Pb4SSe3 in I4/mmm, +2.25% uniaxial strain along [001], other dimensions held; PBEsol; mean distance to the closest neighbouring atom: 3.018 Å; minimum first-shell distance around Se: 3.028 Å; distance from Se to its farthest first-shell neighbor: 3.207 Å
YSc2Al2N5 in Imm2; PBEsol; hole eff. mass (directional harmonic avg.): 0.388 m₀
AuBiAsBr in R3m; PBE+D3(BJ); a-axis lattice constant: 4.011 Å; lattice parameter c: 26.50 Å; density: 7.568 g/cm³; mean distance to the closest neighbouring atom: 2.575 Å
HfW₃O₈ in C2/m; PBE; lowest Γ-point phonon frequency excluding acoustic modes (imaginary reported as negative): -356.6 cm⁻¹
HfZr in R3̄m; LDA; formation energy per atom: 0.04 eV atom⁻¹
Ag₂Se in Fm3̄m, -1.2% (001) biaxial strain; PBE (remark: without LO-TO splitting); highest phonon wavenumber at q = 0 (without LO–TO splitting): 72 cm⁻¹
V2O5 in Cm; PBEsol; theoretical band gap: 1.39 eV; vs experiment: V2O5 (Pmmn): band gap = 2.34 eV
W₂MoO₉ in Cmmm, (010) biaxial strain, ε∥ = -4.5%, ε⊥ = 0; HSE06@PBE; theoretical band gap: 1.95 eV
MgGa₂PbO₆ in R3̄, 3 GPa; r2SCAN; mean atomic volume: 11.5 Å^3/atom
HfSnO₄ in R3̄m; HSE06@PBE; theoretical Eg^dir: 4.517 eV
TaWS₄ in P6̄m2, uniaxial strain ∥ [112̄0]: -0.8%; optB88-vdW; N(E) within ~0.2 eV of EF: 0.395 states/eV per atom; strain energy per atom: 0.832 meV/atom; uniaxial stress (tension positive): -1.699 GPa
Al₂PSb in R3m, -2% (0001) biaxial strain; PBEsol; strain energy per atom: 8.850 meV/atom; direction-averaged in-plane stress σip (positive for tension): -2.941 GPa
PtNbSe₂Te₂ in P3m1; PBEsol; theoretical band gap: 0.00 eV
WRuSi in P6̄2m; PBEsol (remark: without LO-TO splitting); highest phonon wavenumber at q = 0 (without LO–TO splitting): 450 cm⁻¹
MgYV₂O₆ in P2₁; PBE+U; largest atomic spin magnetic moment: 1.850 Bohr magnetons
SnSi3Se8 in P-4; PET-MAD-S 1.6 (machine-learned potential); lowest Γ-point phonon frequency excluding acoustic modes (imaginary reported as negative): 47.21 cm⁻¹
Ga3AsSb2 in P3m1; PW91; N(EF): 0.033 states/eV per atom
CSi₇ in P3m1; LDA; mean atomic volume: 17.3 Å^3/atom
YNbO₄ in P4̄m2, 5 GPa; r2SCAN; theoretical Eg^dir: 2.541 eV; vs experiment: YNbO4 (C2/c) at ambient pressure: optical gap = 4.4 eV (luminescence excitation spectrum)
Rb6BiAs in P4/mmm; PBE (remark: doubtful); G_VRH: 4.67 GPa; VRH-averaged elastic modulus E: 12.07 GPa; second-order elastic constant C11: 19.29 GPa; second-order elastic constant C12: 0.96 GPa; second-order elastic constant C13: 8.67 GPa; second-order elastic constant C33: 12.34 GPa
Zr2TiSiO8 in Cmmm; optB88-vdW; hole eff. mass (directional harmonic avg.): 1.968 m₀
RuPdZnPb in P4mm, +1.6% (001) biaxial strain; PBEsol; mean atomic volume: 16.3 Å^3/atom
CSiO₄ in Cmmm; PBE (remark: doubtful); CBM effective mass: 0.49 m₀
tetragonal rutile VO₂; PBEsol; N(E) within ~0.2 eV of EF: 0.503 states/eV per atom; spin polarisation of the electronic states near the Fermi level: 82.97 %; largest atomic spin magnetic moment: 1.015 Bohr magnetons